Calculated properties

non-crystalline InGaZnO4, O atom (neighbours Ga at 1.91 Å (which has 4 O), In at 2.21 Å (4 O), In at 2.33 Å (6 O), In at 2.42 Å (6 O); 1.95 Å from the defect) at an O vacancy (charge +2; the missing O was bonded to 3 In and 1 Zn; nearest metals In at 2.2 Å, Zn at 2.3 Å, In at 2.4 Å, In at 2.6 Å and Ga at 3.1 Å) | LAK with a full core hole on r2SCAN geometries (remark: such values missed their lab check; a learned potential made the glass) | O K-edge NEXAFS onset shift referenced to the same atom without the defect: -0.03 eV | centre-of-gravity shift of the O K-edge absorption spectrum with respect to the same atom in the defect-free cell: -0.38 eV
gas-phase reaction Co(CO)2(NO)(CNMe) → Co(CO)(NO)(CNMe) + CO, CNMe: methyl isocyanide | a collision-limit estimate on PBE0-D3(BJ) (remark: not checked against measurements; the functionals disagree widely) | upper-bound log10 k(p→∞) at 200 °C, with k in s⁻¹: 3.1 | upper-bound log10 k(p→∞) at 300 °C, with k in s⁻¹: 5.8 | upper-bound log10 k(p→∞) at 400 °C, with k in s⁻¹: 7.7
CrB-type HfAl | RPBE//rev-vdW-DF2 | ΔfH at T = 298 K within the harmonic approximation: -0.398 eV per atom
AlCl3 + SiH2Cl2 → Al(SiHCl2)Cl2 + HCl (silylation, gas phase) | PBE0-D3(BJ)//ωB97X-D3(BJ) (remark: not checked against measurements) | ΔH of reaction at 298 K: 135.7 kJ mol⁻¹
a-HfO2 (6.7 OH/nm²), reaction O-H* + TiCl4 → O-TiCl3* + HCl, 1.19 nm² periodic slab, gas held at 10 Pa | transition-state theory on optB88-vdW//r2SCAN+rVV10 (remark: r2SCAN+rVV10 missed its lab check on sticking probabilities; includes a surface proton's move; one patch of a glass that a learned potential made; the adsorbed molecule has a nearly broken bond) | activation energy for reaction out of the adsorbed state from the Arrhenius equation at 250 °C: 0.65 eV | log10 of the rate constant from the adsorbed state in s⁻¹ at 250 °C: 6.6
bare Ru(0001), reaction [C3H7O]* + Hf(NMe2)4 → NMe2* + [C3H7O]Hf(NMe2)3 (Hf(NMe2)4 = tetrakis(dimethylamido)hafnium) at a full inhibitor layer of isopropanol (bound by iPrOH → C3H7O* + ½ H2; 3.8 per nm²), 1.57 nm² cell | r2SCAN+rVV10 | q_Bader of the reacting Ru atom at the transition state: 0.02 e | q_Bader of the reacting O atom at the transition state: -1.23 e | q_Bader of the reacting Hf atom at the transition state: 2.51 e | q_Bader of the reacting N atom at the transition state: -1.18 e
tetragonal (P42/nmc) HfO2 with La on 6.25% of the cation sites and compensating vacancies on 1.56% of the O sites, clamped to the polar phase's (111) plane at -3% biaxial strain, in its own lowest orientation, one quasi-random Hf30La2O63 cell | r2SCAN+rVV10 (remark: not checked against measurements; the tetragonal cell is distorted, and is tetragonal only on average) | tr(ε∞)/3: 4.74
H interstitial in amorphous In-Ga-Zn-O (In:Ga:Zn = 1:1:2), 162-atom model no. 6 | hybrid DFT (HSE06) (remark: a learned potential made the glass; not checked against measurements; the RPA puts such levels lower in energy) | position of the (+1/-1) defect level below the bottom of the conduction band (energetically most favourable site for each charge, hydride centres only at -1): -0.78 eV | energy of the conduction band minimum relative to the (+1/-1) transition level, between each charge state's most favourable site: -0.53 eV
reaction TiBr* + H* → Ti* + HBr* on Si-terminated C54-TiSi2(111) | optB88-vdW//rev-vdW-DF2 (remark: the same calculation in rev-vdW-DF2 missed its lab check; the top lies below the separated reactants or products) | activation barrier with respect to the separately adsorbed reactants: 2.22 eV
beryllium–selenium neutral-atom pair in isolation, lowest electronic state found, relative to the separated-atom limit | scalar-relativistic r2SCAN (remark: not checked against measurements) | interatomic potential energy U(r) at r = 1.4 Å: 1.619 eV | interatomic potential energy U(r) at r = 1.5 Å: -0.684 eV | interatomic potential energy U(r) at r = 1.6 Å: -2.074 eV
a-SiO2 (4.1 OH/nm²), bis(ethylcyclopentadienyl)ruthenium adsorbed on a full inhibitor layer of (3-aminopropyl)triethoxysilane (bound by APTES + H* → SiC7H18NO2* + C2H6O; 1.4 per nm²), less one molecule per cell,, supercell area of 1.45 nm² | HSE06-D3(BJ)//r2SCAN+rVV10 (remark: not checked against measurements; one patch of a glass that a learned potential made; the slab has a lower form) | adsorption energy of the intact molecule, negative when bound: -1.23 eV
the reaction Ti(NH2)I2* → TiI2* + NH2* on N/Ti-terminated TiN(100) | harmonic transition-state theory on r2SCAN+rVV10//rev-vdW-DF2 (remark: the same calculation in rev-vdW-DF2 missed its lab check on barriers) | lg(k_fwd/s⁻¹) at 200 °C: -1.8 | lg(k_fwd/s⁻¹) at 300 °C: 0.7 | lg(k_fwd/s⁻¹) at 400 °C: 2.5 | base-10 logarithm of the per-site reverse rate constant in s⁻¹ at 300 °C and unit coverages: 11.2
zinc-blende SiGe, silicon self-interstitial (Si(i)), an ordered alloy, charge +1, spin 1/2, about C1 symmetry, nucleus: Si with 4 Si at 2.34 to 2.41 Å and 1 Ge at 2.74 Å, part of the defect, 2.41 Å from the atom with the most spin | r2SCAN on HSE06 geometries (remark: this charge is never the stable one; sensitive to the k-mesh; the isotropic part lacks core polarization) | ²⁹Si a_iso: 3.44 MHz | anisotropic ²⁹Si hyperfine constant b (A∥ = a + 2b): 1.93 MHz
gas-phase dissociative electron attachment e⁻ + TiCl4(PMe3) → TiCl3(PMe3) + Cl⁻ | PBE0-D3(BJ)//ωB97X-D3(BJ) (remark: not checked against measurements) | thermochemical onset at 0 K: -0.30 eV
adsorbed C2H5 on Rh(211) | rev-vdW-DF2 (remark: this method missed its lab check) | E_f (vs. CH4(g), H2(g)): 0.59 eV
hydroxylated monoclinic ZrO2(-111), with 4.5 bridging OH per nm², reaction O-H* + Hf(NMe2)4 → O-Hf(NMe2)3* + HNMe2 (Hf(NMe2)4 = tetrakis(dimethylamido)hafnium) at a full inhibitor layer of butanal (bound by butanal + H* → C4H9O*; 3.0 per nm²), less one molecule per cell,, 1.33 nm² cell | r2SCAN+rVV10 (remark: an unconfirmed saddle) | q_Bader of the reacting H atom at the transition state: 0.56 e | q_Bader of the reacting Hf atom at the transition state: 2.57 e | q_Bader of the reacting N atom at the transition state: -1.25 e
Al(C2H5)2Cl adsorbed on Al-terminated γ-TiAl(110) | rev-vdW-DF2 (remark: some starts fell apart, so it may be short-lived) | d(Al–Cl) in the adsorbate: 2.41 Å
atomic O on the Si-terminated IrSi(011) surface, axes b < a < c, 1.3 O atoms/nm², most stable site | rev-vdW-DF2 (remark: this method missed its lab check on pure metals) | O adsorption energy E_ads referenced to gas-phase H2O minus H2 (negative values are exothermic): 0.05 eV
hexagonal rhenium nitride (Re3N) (P-6m2, #187) | PBEsol + Boltzmann transport (remark: the same calculation in r2SCAN missed its lab check) | phonon-limited electrical resistivity along a at 673 K: 39.4 μΩ·cm | electrical resistivity due to phonon scattering at 673 K, current along c: 24.8 μΩ·cm | average electrical resistivity over crystal directions at 673 K, phonon scattering only: 32.9 μΩ·cm
w-Zn0.67Mg0.33O with 8.33% In and 4.17% compensating vacancies on the cation sublattice, cell and ions relaxed to zero stress, single Zn26Mg16In4O48 SQS cell | r2SCAN+rVV10 | ECN(O): 3.8 | average bond length of O: 1.981 Å
gaseous Sr(O2CH)2, name: bis(formato)strontium | B2GP-PLYP-D3(BJ)//ωB97X-D3(BJ) (remark: not checked against measurements) | IE_v: 10.22 eV | ionization energy (adiabatic, cation rearranged): 9.65 eV | EA_ad: 0.43 eV | anion vertical detachment energy: 0.72 eV
Ni(dmap)2 adsorbed on Ni/Si-terminated NiSi(111), dmap: 1-dimethylamino-2-propoxide | rev-vdW-DF2 (remark: some starts fell apart, so it may be short-lived) | d(Ni–N) in the adsorbate: 2.21 Å | largest C-N bond length inside the adsorbate: 1.49 Å
fluorinated β-Ga2O3(010) with 11.6 F/nm², ligand transfer F* + SiCl4 → Cl* + SiFCl3, which hands Cl to a top Ga atom (originally bonded to 3 F and 2 O), cell area 1.37 nm² | r2SCAN+rVV10 (remark: the ligand ends on another atom; the surface is metastable, as it has a lower form) | change in zero-point energy from the separated reactants to the separated products: 0.01 eV
H2O/2OH defect from one additional water molecule in amorphous In-Ga-Zn-O (cation composition 2:1:1), at a site beside a void where it rests at charge 0 as two hydroxyls, with O bonded to Zn at 2.07 Å, In at 2.16 Å, In at 2.55 Å, and O bonded to Zn at 1.99 Å, In at 2.10 Å | DD-PBE0 (remark: a learned potential made the glass; not checked against measurements, and a related check on crystals missed; one site in one model; includes a lasting rearrangement of the glass) | energy change on splitting the molecule into two hydroxyl groups: -0.70 eV
SiMe2Cl2 adsorbed on Si(100)-(2×1), with one H on each dimer atom, molecular adsorption, coverage 0.85 nm⁻² | r2SCAN+rVV10 | deformation energy of the surface: 0.01 eV | adsorbate preparation energy: 0.00 eV | interaction energy between the deformed adsorbate and the deformed surface: -0.32 eV | Ec^nl contribution to E_ads: -0.28 eV
H-covered 3C-SiC(001)-2×1, reaction H* → H(g) (desorption of a radical) at a surface Si atom, 1.52 nm² cell | ωB97M-V//r2SCAN+rVV10 (remark: not checked against measurements) | desorption reaction energy: 3.97 eV
amorphous In-Ga oxide (In:Ga = 1:5), O atom (bonded to 1 In and 2 Ga at 1.81 to 2.21 Å), defect-free, quenched sample 2 | LAK on r2SCAN geometries (remark: such values missed their lab check; a learned potential made the glass) | nuclear quadrupole coupling constant C_Q of ¹⁷O: 4.01 MHz
amorphous InZnO_x (In/Zn = 1/5), O atom (bonded to 4 Zn; 3.46 Å from the defect) at an O vacancy (charge +2; the missing O was bonded to 2 In and 2 Zn; nearest metals In at 1.8 Å, Zn at 2.2 Å, Zn at 2.5 Å, In at 2.9 Å and Zn at 3.2 Å) | DFT (r2SCAN) (remark: not checked against measurements; a learned potential made the glass; without the cell's charged background, about 0.2 eV higher per unit of positive charge; with the core hole its sign may differ) | initial-state O 1s binding energy relative to the average for oxygen in the defect-free film: 0.15 eV | initial-state O 1s core-level shift (CLS) from the same atom's binding energy in the pristine structure: -0.02 eV
AbA BcB-stacked Janus bilayer WSSe (S-W-Se/Se-W-S), anion positions in capital letters, lowest atomic plane first | HSE06 on r2SCAN+rVV10 geometries (remark: not checked against measurements) | theoretical VBM–CBM gap: 2.0 eV
dissociative electron ionisation of isolated SbH2(SiH3) (products: SbH2, SiH3⁺, 2 e⁻) | r2SCAN-D4//ωB97X-D3(BJ) (remark: not checked against measurements) | thermochemical onset at 0 K: 10.65 eV
cleavage of the Si–N bond of the silicon nitride cluster model SiF3-NH2 by HF in aqueous solution, microsolvated by 3 extra waters, 1 mol/L etchant, associative route | LC-ωPBE-D3(BJ)/SMD//B3LYP-D4 (remark: this method missed its lab check) | ΔG of the reactant complex vs. separated reactants (25 °C): 31.2 kJ mol⁻¹ | G(TS1) − ΣG(isolated reactants) at 25 °C (Si–F bond formation and 2 H transfers): 35.3 kJ mol⁻¹ | ΔG(INT1, adduct) at 25 °C relative to separated reactants: -2.9 kJ mol⁻¹ | relative free energy at 25 °C of the adduct formed as the second intermediate, with the sum of the isolated reactants set to zero: -52.2 kJ mol⁻¹ | Gibbs energy ΔG of transition state 3 (silicon–oxygen bond formation) at 25 °C with respect to the reactants at infinite separation: -37.0 kJ mol⁻¹ | Gibbs free energy of the third intermediate (adduct) relative to the separated reactants at 25 °C: -78.4 kJ mol⁻¹
gas-phase dissociative electron attachment e⁻ + GeH2(NHMe2) → GeH(NHMe2)⁻ (as loosely held pieces) + H | PBE0-D3(BJ)//ωB97X-D3(BJ) (remark: not checked against measurements) | thermochemical onset at 0 K: 2.52 eV